Task: estimate the DFT-HSE06 result for Rh7Tl intermetallic (Fm-3m).
Answer: B_0 250 GPa

Q: What does DFT-PBEsol give for FeSn8 intermetallic (P-62m)?
A: The B_0 is 57 GPa.

Q: What does rVV10 give for C6HI2N3O6 (C2)?
A: The B_0 is 18 GPa.

Q: What does PET-OMat-S (machine-learned potential) give for AuPd2CoSn2 intermetallic (P3m1)?
A: The B_0 is 123 GPa.

Task: estimate the DFT-PBEsol result for Sc4CPb2 (I4/mmm).
Answer: B_0 80 GPa

Task: estimate the DFT-r2SCAN result for calcium cadmium oxide (Ca2CdO3) (P-3m1).
Answer: B_0 126 GPa

Q: What does MACE-MPA-0 (machine-learned potential) give for IrNi2Cu2 intermetallic (Imm2)?
A: The B_0 is 182 GPa.

Task: estimate the MACE-MPA-0 (machine-learned potential) result for Ag4 B2 Ga1 In1 S8 (C2).
Answer: B_0 65 GPa

Task: estimate the DFT-r2SCAN result for Hf3Sc2In3 intermetallic (Immm).
Answer: B_0 94 GPa

Q: What does SevenNet-l3i5 (machine-learned potential) give for Ca8Hg6AlCd intermetallic (Cmmm)?
A: The B_0 is 36 GPa.

Q: What does PET-OMat-S (machine-learned potential) give for PtPdNi5 (Imm2)?
A: The B_0 is 198 GPa.

Q: What does SevenNet-l3i5 (machine-learned potential) give for Re5Ga intermetallic (Cmmm)?
A: The B_0 is 302 GPa.

Q: What does PET-OMat-S (machine-learned potential) give for indium cobalt gallium fluoride (InCoGaF6) (C2)?
A: The B_0 is 37 GPa.

Task: estimate the MACE-MPA-0 (machine-learned potential) result for vanadium chromium arsenide (VCrAs2) (Pmc21).
Answer: B_0 92 GPa

Q: What does AM05 give for TiAg2Al intermetallic (Fm-3m)?
A: The B_0 is 131 GPa.

Task: estimate the PET-OMat-S (machine-learned potential) result for Mn3Ir intermetallic (I4/mmm).
Answer: B_0 142 GPa